Simulation summary

Task: estimate the PBEsol result for the (10-11) surface of Ta2W2Mo [R-3m] (11.3 Å film).
Answer: E_vac − EF 3.96 eV

Q: What does HSE06 give for the AuBa(100) surface [Pnma, No. 62] (t_film = 16.5 Å)?
A: The E_vac − EF is 2.05 eV.

Task: estimate the PBEsol result for the Mg₂Si(001) surface [Pnma, No. 62] (t_film = 12.0 Å).
Answer: E_vac − EF 3.71 eV

Task: estimate the BEEF-vdW result for the Sc₄C₂F(11-20) surface [R-3m, No. 166] (t_film = 8.2 Å).
Answer: E_vac − EF 3.24 eV

Task: estimate the HSE06 result for the Ni₄La₂P₃(100) surface [I-4m2, No. 119] (t_film = 3.9 Å).
Answer: E_vac − EF 3.80 eV

Q: What does HSE06 give for the Ni₂Ti₃Si₄(001) surface [C2/m, No. 12] (t_film = 20.4 Å)?
A: The E_vac − EF is 3.88 eV.

Task: estimate the PBEsol result for the FeMn₃(100) surface [I4/mmm, No. 139] (t_film = 7.0 Å) (remark: doubtful: the cells may differ in a second way, such as a distortion that only some of them made, so their differences needn't come from the stated change).
Answer: E_vac − EF 4.09 eV

Task: estimate the r2SCAN result for a (100)-oriented slab of AlB₂P₂As (film thickness ~9 Å, plane indexed on the ordered lattice, Sb replacing the outermost As atoms).
Answer: E_vac − EF 4.80 eV

Task: estimate the PBEsol result for the Ni₂PdCo₂(110) surface [I4/mmm, No. 139] (t_film = 3.6 Å).
Answer: E_vac − EF 4.98 eV

Q: What does r2SCAN give for the La₃NTeSe(110) surface [P2₁/m, No. 11] (t_film = 7.6 Å)?
A: The E_vac − EF is 2.46 eV.

Q: What does PBEsol give for the PtCuSb(110) surface [Cmce, No. 64] (t_film = 9.8 Å)?
A: The E_vac − EF is 4.64 eV.

Task: estimate the r2SCAN result for the (100) surface of ZrNb2N [P4/nmm] (8.2 Å film).
Answer: E_vac − EF 3.34 eV

Q: What does HISS give for the (0001) surface of IrZn2Ge [P63/mmc] (4.1 Å film) (remark: doubtful)?
A: The E_vac − EF is 3.46 eV.

Task: estimate the r2SCAN+rVV10 result for the Fe₃As(0001) surface [P6₃/mmc, No. 194] (t_film = 6.3 Å).
Answer: E_vac − EF 4.59 eV

Q: What does r2SCAN+SOC give for a neutral Mo vacancy (site 1 of 2) in a sheet of TaMo2S6 (27-atom cell)?
A: The E_vac − EF is 6.01 eV.

Q: What does WC give for the WCr₂MnO₈(010) surface [Cmmm, No. 65] (t_film = 9.6 Å) (remark: not the ground state)?
A: The E_vac − EF is 5.52 eV.

Q: What does OFR2 give for the Rh₂SrAs₂(001) surface [P2₁/c, No. 14] (t_film = 12.6 Å)?
A: The E_vac − EF is 3.99 eV.

Task: estimate the PBEsol result for a (110)-oriented slab of Sn₄Zn₂Sr₃ (film thickness ~9 Å, plane indexed on the ordered lattice, Si replacing the outermost Sn atoms).
Answer: E_vac − EF 3.05 eV

Q: What does LDA give for a (10-10)-oriented slab of Au₅Ta (t_film ≈ 13 Å, surface ∥ parent {11-20}_hex)?
A: The E_vac − EF is 5.39 eV.

Q: What does LDA give for the (001) surface of Au3Ag2In2 [C2/m] (12.9 Å film)?
A: The E_vac − EF is 4.98 eV.

Task: estimate the r2SCAN result for the (10-11) surface of Ir2PdSn4 [R-3m] (7.2 Å film).
Answer: E_vac − EF 4.44 eV

Task: estimate the HSE06 result for the In₄Ni₂MgCa(010) surface [Amm2, No. 38] (t_film = 8.4 Å).
Answer: E_vac − EF 3.80 eV

Q: What does HSE06 give for the (11-20) surface of HfTaNb [P3m1] (7.0 Å film)?
A: The E_vac − EF is 4.72 eV.

Task: estimate the HSE06 result for the (100) surface of CaPt2AlSi [P4/nmm] (16.5 Å film).
Answer: E_vac − EF 3.83 eV

Q: What does HSE06 give for the Ga₃PdRh₂Sc₃(10-10) surface [P-62m, No. 189] (t_film = 6.2 Å)?
A: The E_vac − EF is 3.54 eV.

Task: estimate the HSE06 result for the Sn₂In₆Mg(11-20) surface [P-3m1, No. 164] (t_film = 7.8 Å).
Answer: E_vac − EF 3.94 eV

Q: What does r2SCAN give for the Ba₂N₂At(010) surface [C2/c, No. 15] (t_film = 4.4 Å)?
A: The E_vac − EF is 1.97 eV.

Task: estimate the MS1 result for the CrP₂(100) surface [C2/m, No. 12] (t_film = 7.1 Å).
Answer: E_vac − EF 4.59 eV

Task: estimate the PBEsol result for a fluorine atom occupying a sulfur lattice site in a sheet of ordered InTe₀.₅S₀.₅ (1 of 9 replaced) (remark: doubtful).
Answer: E_vac − EF 4.60 eV

Q: What does PBEsol give for the zircon-type CrYO₄(110) surface (t_film = 7.5 Å)?
A: The E_vac − EF is 4.79 eV.

Task: estimate the HSE06 result for the Co₃Si(100) surface [I4/mmm, No. 139] (t_film = 5.3 Å) (remark: doubtful).
Answer: E_vac − EF 4.24 eV

Task: estimate the PBEsol result for the Hf₂MgC(11-20) surface [R-3m, No. 166] (t_film = 8.1 Å).
Answer: E_vac − EF 3.41 eV